Relaxed structures from a DFT study of N on O's site next to P on Si's site in ZrSiO4 (I41/amd)

They can include metastable forms, forms that only their symmetry keeps from distorting, and reference structures, such as a clean host or a free molecule. Many lattices were held, and may come from another functional. Learned potentials proposed many of the starting structures, and made any amorphous part.

A supercell with the defect (1 N, 63 O, 1 P, 15 Si and 16 Zr atoms, charge +1, net moment 1 μB), relaxed in r2SCAN:
96
Lattice="6.6228 6.6228 5.988 -6.6228 -6.6228 5.988 6.6228 -6.6228 -5.988" pbc="T T T"
O 6.623 -6.184 -4.819
Si 6.623 -4.968 -3.75
O 5.41 -4.966 -2.669
O 7.836 -4.966 -2.669
Zr 3.36 -4.971 -2.256
O 3.318 -9.501 -1.822
O 3.309 -7.058 -1.82
O 3.308 -2.88 -1.823
O 9.938 -2.879 -1.823
O 6.623 -2.877 -1.171
Si 3.311 -8.282 -0.749
Zr 6.623 -4.962 -0.748
Si 3.314 -1.658 -0.748
Si 9.932 -1.658 -0.748
O 2.092 -4.969 -0.354
O 4.53 -4.966 -0.33
O 2.092 -8.28 0.326
O 4.534 -8.286 0.323
O 2.091 -1.662 0.32
O 4.533 -1.658 0.328
O 8.712 -1.658 0.328
O 11.154 -1.662 0.32
Si 3.304 -4.968 0.738
Zr 0 -1.65 0.745
Zr 0 -8.285 0.756
Zr 6.623 -1.708 0.763
O 0 -10.371 1.175
O 0 -6.179 1.173
O 6.623 -6.167 1.17
O 0 -3.752 1.17
O 6.623 -3.752 1.174
O 6.623 0.416 1.285
O 3.305 -6.185 1.812
O 3.302 -3.753 1.813
O 3.301 0.436 1.826
O 9.944 0.436 1.826
Zr 3.307 -8.273 2.247
Zr 3.307 -1.663 2.245
Zr 9.938 -1.663 2.244
Si 0 -4.964 2.251
Si 6.623 -4.962 2.257
P 6.623 1.595 2.27
O -1.216 -8.266 2.68
O 1.216 -8.267 2.68
O -1.218 -1.651 2.665
O 1.218 -1.651 2.665
O 5.403 -1.674 2.676
O 7.842 -1.674 2.676
O 5.435 1.61 3.244
O 7.811 1.611 3.244
O -1.219 -4.964 3.319
O 1.22 -4.964 3.319
O 5.403 -4.966 3.321
O 7.843 -4.966 3.321
Zr -3.314 -4.967 3.738
Zr 3.315 -4.967 3.738
Si 0 -1.65 3.738
Zr 3.263 1.652 3.732
Si 0 -8.266 3.757
Si 6.623 -1.662 3.75
O -3.301 -7.057 4.17
O 3.3 -7.057 4.17
O 3.304 -2.878 4.166
O 3.313 -0.435 4.168
O 0 -2.864 4.815
O 6.623 -2.874 4.828
O 0 -0.422 4.806
O 6.623 -0.425 4.808
O 6.623 3.717 4.789
O 0 -7.061 4.855
Zr 0 -4.958 5.205
Zr 6.623 -4.972 5.241
Si 3.312 -1.659 5.239
Zr 6.623 1.651 5.293
O 4.531 1.655 5.634
O -4.519 -4.967 5.658
O -2.065 -4.962 5.698
O 2.066 -4.961 5.697
O 4.52 -4.967 5.658
O 2.093 1.657 5.658
O 2.089 -1.663 6.311
O 4.531 -1.658 6.314
Si -3.311 -4.968 6.74
Si 3.312 -4.968 6.74
Zr 0 -1.594 6.73
Si 3.319 1.655 6.726
N 0 -3.779 7.216
O -3.313 -3.753 7.819
O 3.313 -3.753 7.819
O 3.318 0.437 7.8
O 3.32 2.87 7.801
Zr 3.316 -1.65 8.235
O -1.222 -1.638 8.655
O 1.222 -1.638 8.655
Si 0 -1.664 9.726
O 0 -0.451 10.808

A supercell with the defect (1 N, 63 O, 1 P, 15 Si and 16 Zr atoms, charge +1, net moment 1 μB), relaxed in HSE06:
96
Lattice="6.6228 6.6228 5.988 -6.6228 -6.6228 5.988 6.6228 -6.6228 -5.988" pbc="T T T"
O 6.623 -6.181 -4.823
Si 6.623 -4.968 -3.75
O 5.413 -4.966 -2.665
O 7.832 -4.966 -2.665
Zr 3.363 -4.97 -2.257
O 3.319 -9.498 -1.826
O 3.311 -7.061 -1.825
O 3.31 -2.877 -1.827
O 9.936 -2.877 -1.827
O 6.623 -2.874 -1.166
Si 3.312 -8.281 -0.749
Zr 6.623 -4.961 -0.747
Si 3.315 -1.658 -0.748
Si 9.931 -1.658 -0.748
O 2.095 -4.968 -0.358
O 4.528 -4.966 -0.334
O 2.096 -8.28 0.331
O 4.532 -8.284 0.327
O 2.095 -1.662 0.325
O 4.531 -1.659 0.333
O 8.715 -1.659 0.333
O 11.151 -1.662 0.325
Si 3.304 -4.968 0.738
Zr 0 -1.649 0.744
Zr 0 -8.287 0.757
Zr 6.623 -1.71 0.765
O 0 -10.374 1.17
O 0 -6.176 1.169
O 6.623 -6.164 1.166
O 0 -3.755 1.164
O 6.623 -3.755 1.171
O 6.623 0.417 1.285
O 3.305 -6.181 1.817
O 3.303 -3.755 1.818
O 3.301 0.44 1.831
O 9.944 0.44 1.83
Zr 3.308 -8.272 2.247
Si 0 -4.964 2.249
Zr 3.307 -1.663 2.245
Zr 9.939 -1.663 2.245
Si 6.623 -4.963 2.257
P 6.623 1.59 2.273
O -1.213 -8.267 2.676
O 1.213 -8.268 2.676
O -1.214 -1.651 2.66
O 1.214 -1.651 2.66
O 5.407 -1.675 2.672
O 7.838 -1.675 2.672
O 5.437 1.611 3.247
O 7.808 1.612 3.247
O -1.216 -4.964 3.321
O 1.216 -4.964 3.322
O 5.406 -4.967 3.326
O 7.839 -4.967 3.326
Zr -3.316 -4.967 3.738
Zr 3.316 -4.967 3.738
Si 0 -1.649 3.738
Zr 3.26 1.653 3.731
Si 0 -8.267 3.757
Si 6.623 -1.662 3.751
O -3.301 -7.06 4.166
O 3.301 -7.061 4.166
O 3.304 -2.875 4.162
O 3.312 -0.438 4.163
O 0 -2.86 4.82
O 6.623 -2.871 4.834
O 0 -0.424 4.81
O 6.623 -0.428 4.814
O 6.623 3.72 4.794
O 0 -7.064 4.858
Zr 0 -4.959 5.197
Zr 6.623 -4.972 5.242
Si 3.312 -1.658 5.239
Zr 6.623 1.65 5.295
O 4.528 1.655 5.63
O -4.516 -4.967 5.654
O -2.067 -4.962 5.692
O 2.067 -4.962 5.691
O 4.516 -4.967 5.654
O 2.095 1.657 5.654
O 2.092 -1.661 6.315
O 4.527 -1.657 6.319
Si -3.31 -4.968 6.739
Si 3.31 -4.968 6.739
Zr 0 -1.59 6.729
Si 3.318 1.655 6.726
N 0 -3.784 7.21
O -3.311 -3.756 7.823
O 3.311 -3.756 7.823
O 3.318 0.442 7.805
O 3.319 2.867 7.806
Zr 3.315 -1.649 8.235
O -1.218 -1.639 8.65
O 1.218 -1.639 8.65
Si 0 -1.665 9.725
O 0 -0.455 10.813

A supercell with the defect (1 N, 63 O, 1 P, 15 Si and 16 Zr atoms, charge +1, net moment 1 μB), relaxed in PBEsol:
96
Lattice="6.6228 6.6228 5.988 -6.6228 -6.6228 5.988 6.6228 -6.6228 -5.988" pbc="T T T"
O 6.623 -6.187 -4.831
Si 6.623 -4.969 -3.749
O 5.407 -4.968 -2.657
O 7.838 -4.968 -2.657
Zr 3.357 -4.97 -2.257
O 3.318 -9.504 -1.833
O 3.308 -7.055 -1.832
O 3.307 -2.882 -1.834
O 9.939 -2.882 -1.834
O 6.623 -2.881 -1.159
Si 3.31 -8.281 -0.749
Zr 6.623 -4.965 -0.747
Si 3.314 -1.657 -0.748
Si 9.932 -1.658 -0.748
O 2.089 -4.969 -0.366
O 4.532 -4.966 -0.341
O 2.088 -8.279 0.337
O 4.534 -8.287 0.335
O 2.089 -1.661 0.331
O 4.536 -1.657 0.34
O 8.71 -1.657 0.34
O 11.157 -1.661 0.331
Si 3.304 -4.968 0.737
Zr 0 -1.652 0.745
Zr 0 -8.284 0.757
Zr 6.623 -1.707 0.764
O 0 -10.369 1.163
O 0 -6.182 1.164
O 6.623 -6.173 1.16
O 6.623 -3.751 1.163
O 0 -3.749 1.161
O 6.623 0.417 1.271
O 3.305 -6.188 1.823
O 3.302 -3.75 1.824
O 3.3 0.434 1.838
O 9.945 0.434 1.838
Zr 3.306 -8.274 2.247
Zr 3.307 -1.662 2.244
Zr 9.939 -1.662 2.244
Si 0 -4.964 2.253
Si 6.623 -4.965 2.255
P 6.623 1.612 2.261
O -1.219 -8.266 2.67
O 1.219 -8.266 2.67
O -1.221 -1.651 2.653
O 1.221 -1.651 2.653
O 5.401 -1.674 2.664
O 7.845 -1.674 2.664
O -1.223 -4.964 3.332
O 1.223 -4.964 3.332
O 5.4 -4.967 3.332
O 7.846 -4.967 3.332
O 5.433 1.614 3.256
O 7.813 1.614 3.257
Zr -3.314 -4.966 3.736
Zr 3.314 -4.966 3.736
Si 0 -1.65 3.738
Si 6.623 -1.661 3.75
Zr 3.266 1.653 3.732
Si 0 -8.266 3.759
O -3.301 -7.054 4.159
O 3.301 -7.054 4.159
O 3.305 -2.881 4.155
O 3.316 -0.433 4.156
O 0 -2.868 4.825
O 6.623 -2.876 4.839
O 0 -0.421 4.817
O 6.623 -0.421 4.819
O 6.623 3.715 4.804
O 0 -7.059 4.869
Zr 0 -4.957 5.214
Zr 6.623 -4.971 5.24
Si 3.314 -1.659 5.239
Zr 6.623 1.651 5.29
O -4.523 -4.969 5.645
O 4.523 -4.969 5.646
O 2.09 1.656 5.646
O 4.534 1.654 5.622
O -2.065 -4.961 5.688
O 2.066 -4.962 5.688
O 2.089 -1.665 6.323
O 4.535 -1.657 6.325
Si -3.315 -4.967 6.741
Si 3.315 -4.967 6.741
Zr 0 -1.605 6.73
Si 3.319 1.655 6.725
N 0 -3.772 7.198
O -3.32 -3.75 7.831
O 3.32 -3.75 7.83
O 3.318 0.435 7.811
O 3.32 2.873 7.812
Zr 3.317 -1.651 8.235
O -1.225 -1.642 8.644
O 1.225 -1.643 8.645
Si 0 -1.666 9.726
O 0 -0.448 10.817

A supercell with the defect (1 N, 63 O, 1 P, 15 Si and 16 Zr atoms, charge +1, net moment 1 μB), relaxed in RPBE:
96
Lattice="6.6228 6.6228 5.988 -6.6228 -6.6228 5.988 6.6228 -6.6228 -5.988" pbc="T T T"
O 6.623 -6.191 -4.821
Si 6.623 -4.968 -3.75
O 5.404 -4.967 -2.666
O 7.841 -4.967 -2.666
Zr 3.36 -4.97 -2.256
O 3.318 -9.508 -1.824
O 3.307 -7.051 -1.822
O 3.307 -2.886 -1.824
O 9.94 -2.886 -1.824
O 6.623 -2.884 -1.169
Si 3.31 -8.282 -0.749
Zr 6.623 -4.964 -0.746
Si 3.314 -1.657 -0.748
Si 9.932 -1.657 -0.748
O 2.086 -4.969 -0.356
O 4.537 -4.966 -0.331
O 2.085 -8.28 0.328
O 4.539 -8.289 0.326
O 2.085 -1.661 0.322
O 4.54 -1.656 0.331
O 8.706 -1.656 0.33
O 11.161 -1.661 0.322
Si 3.304 -4.968 0.738
Zr 0 -1.651 0.744
Zr 0 -8.284 0.757
Zr 6.623 -1.707 0.763
O 0 -10.364 1.173
O 0 -6.186 1.173
O 6.623 -6.177 1.17
O 0 -3.745 1.17
O 6.623 -3.748 1.172
O 6.623 0.414 1.276
O 3.305 -6.192 1.814
O 3.302 -3.746 1.815
O 3.3 0.43 1.829
O 9.945 0.43 1.829
Zr 3.306 -8.274 2.247
Zr 3.307 -1.663 2.244
Zr 9.938 -1.663 2.244
Si 0 -4.964 2.252
Si 6.623 -4.965 2.256
P 6.623 1.61 2.262
O -1.223 -8.266 2.679
O 1.223 -8.266 2.679
O -1.225 -1.65 2.663
O 1.225 -1.651 2.663
O 5.397 -1.675 2.674
O 7.849 -1.674 2.674
O 5.427 1.617 3.249
O 7.819 1.617 3.25
O -1.227 -4.965 3.322
O 1.227 -4.965 3.322
O 5.396 -4.967 3.323
O 7.85 -4.967 3.323
Zr -3.314 -4.966 3.737
Zr 3.315 -4.967 3.737
Si 0 -1.649 3.737
Zr 3.263 1.653 3.732
Si 0 -8.265 3.759
Si 6.623 -1.662 3.75
O -3.3 -7.05 4.168
O 3.301 -7.05 4.168
O 3.305 -2.885 4.164
O 3.316 -0.429 4.166
O 0 -2.871 4.815
O 6.623 -2.881 4.83
O 0 -0.417 4.808
O 6.623 -0.418 4.81
O 6.623 3.711 4.794
O 0 -7.055 4.86
Zr 0 -4.956 5.211
Zr 6.623 -4.972 5.24
Si 3.313 -1.659 5.239
Zr 6.623 1.651 5.292
O 4.537 1.654 5.632
O -4.527 -4.969 5.655
O -2.061 -4.961 5.697
O 2.062 -4.961 5.697
O 4.528 -4.969 5.656
O 2.086 1.656 5.657
O 2.084 -1.666 6.313
O 4.538 -1.657 6.316
Si -3.314 -4.968 6.741
Si 3.315 -4.968 6.741
Zr 0 -1.603 6.729
Si 3.319 1.654 6.726
N 0 -3.769 7.202
O -3.319 -3.746 7.822
O 3.319 -3.746 7.821
O 3.317 0.431 7.802
O 3.321 2.877 7.803
Zr 3.317 -1.651 8.235
O -1.229 -1.643 8.653
O 1.229 -1.644 8.653
Si 0 -1.667 9.726
O 0 -0.445 10.807
